Simulation summary

beryllium hafnium telluride (BeHfTe) (Cmcm) / r²SCAN+rVV10 / mean atomic volume: 20.0 Å3/atom
Li7BiS2 (P41212), (101) surface / r²SCAN+rVV10 / E_surf: 0.60 J/m²
LiNbO3-type ZnSnO3 (R3c) / HSE06 / mean atomic volume: 11.2 Å3/atom
barium oxide (BaO) (P6₃/mmc) / r2SCAN / shear modulus μ: 22 GPa / Young's modulus: 59 GPa; vs measured: BaO (Fm-3m): shear modulus 36.7 GPa
orthorhombic LaYO₃ / r2SCAN / enthalpy of formation: -3.77 eV per atom
Bi₂O₂S (Pnnm) / r²SCAN+rVV10 / theoretical density: 9.09 g/cc / cohesive energy: 3.89 eV per atom
Ca23PtSb8(BO3)8 (P-6m2), (11-22) surface / r2SCAN / work function φ: 2.69 eV
intermetallic SmAg₂In (Fm3̄m), v_In× / r2SCAN (remark: 4f moments left out) / net magnetic moment of the vacancy supercell relative to the pristine supercell: 0.00 μ_B
Na₆Nb₅MoOF₃₅ (P1), (001)-oriented surface / r²SCAN+rVV10 (remark: from the mean of two unlike faces) / semilocal IP: 10.50 eV / electron affinity E_ea calculated with a semilocal XC functional: 6.41 eV
BaSrTiGeO₆ (F4̄3m) / r2SCAN / E_ST (hole): 0.23 eV / self-trapped hole level depth: 1.04 eV
Li₄RuH₄F (P1̄) / r²SCAN+rVV10 / theoretical density: 2.58 g/cc / cohesive energy: 3.11 eV per atom
cubic HfW₂O₈, (100)-oriented surface, on: cation / r2SCAN / adsorption energy E_ads of H₂O on a surface metal or metalloid cation: -1.33 eV / adsorption energy E_ads of NH₃ on a surface metal or metalloid cation: -1.53 eV / adsorption energy difference (H₂O minus NH₃) at a metal or metalloid cation site: 0.20 eV
wolframite-type NiMoO4 (P2/c) / r²SCAN+rVV10 / shear modulus μ: 55 GPa / Young's modulus: 150 GPa
Nb2O5 (I-4) / HSE06 / computed energy band gap: 3.75 eV; vs measured: Nb2O5 (amorphous): band gap 3.4 eV
CuAu5Tl3As4P2 (P21/m), (001) surface, slab: large / r2SCAN / E_ad of H using r²SCAN: 0.21 eV / adsorption energy of CO calculated with the r²SCAN functional: -0.53 eV / difference in adsorption energy (H minus CO) at the r2SCAN level: 0.74 eV
Ti9O17 (C2/m) / r2SCAN / shear modulus μ: 70 GPa / Young's modulus: 185 GPa
barium zirconium aluminum telluride (Ba₄Zr₄Al₁₄Te) (P3̄m1) / r2SCAN / enthalpy of formation: -0.52 eV per atom
manganese nitride (MnN) (P4) / r2SCAN / shear modulus μ: 118 GPa / Young's modulus: 295 GPa
BaLaH3O (P4/nmm) / r²SCAN+rVV10 / mean atomic volume: 17.9 Å3/atom
barium hafnium oxide (Ba₃HfO₅) (I4̄2m) / r2SCAN / mean atomic volume: 18.6 Å3/atom
In₄Sb₃As (P4̄3m) / HSE06 / computed energy band gap: 0.23 eV
LiCaLaWO₆ (P2₁), (010)-oriented surface / r2SCAN / E_surf: 0.95 J/m²
Sr-åkermanite (Sr₂MgSi₂O₇) (P4̄2₁m) / HSE06 / computed smallest direct gap: 6.63 eV
intermetallic KLaPd₂ (Pmmn) / r2SCAN / shear modulus μ: 13 GPa / Young's modulus: 31 GPa
RbSiF₅ (P2₁2₁2₁), (210)-oriented surface / r²SCAN+rVV10 / ionization energy: 8.60 eV
rhenium silicide (Re₃Si) (P4₂/n) / r2SCAN / enthalpy of formation: -0.11 eV per atom; vs measured: Re3Si (phase not stated): formation enthalpy -51.7 kJ/mol (298 K)
barium tantalum oxide (BaTa₂O₆) (P4/mmm), (210)-oriented surface / r2SCAN / E_surf: 1.02 J/m²
calcium tin telluride (CaSn₄Te₅) (C2/m), v_Ca× / r2SCAN / net magnetic moment of the vacancy supercell relative to the pristine supercell: 0.00 μ_B
tantalum carbide (Ta₁₉C₂₀) (P4/m) / r2SCAN / enthalpy of formation: -0.61 eV per atom
KSi₂P₃ (C2/c) / a learned potential, on slabs that it relaxed and DFT didn't / weighted surface energy ⟨γ⟩ from the Wulff construction (slabs optimised with an ML potential, not with DFT): 0.58 J/m² / Wulff area fraction of the main facet family from slabs relaxed with a machine-learning potential but not with DFT: 46 % / flatness of the Wulff construction from slabs optimized with a machine-learned interatomic potential and not with DFT: 1.74 / elongation of the equilibrium crystal shape from slabs relaxed with a machine-learned potential rather than DFT: 1.08 / Wulff shape sphericity (MLIP-relaxed slabs, no DFT relaxation): 0.83
intermetallic Sc₂CoRu (Fm3̄m) / r2SCAN / enthalpy of formation: -0.43 eV per atom
Bi₂Si₂O₇ (C2/m) / r2SCAN / self-trapped hole level depth: 1.01 eV / E_ST (hole): 0.24 eV